Calculated properties

## TiRu3Al2 (110) surface [#123], 8.5-Å-thick slab
DFT-LDA results
remark: doubtful: it includes the strain energy of another functional's geometry
γ_surf: 2.87 J/m²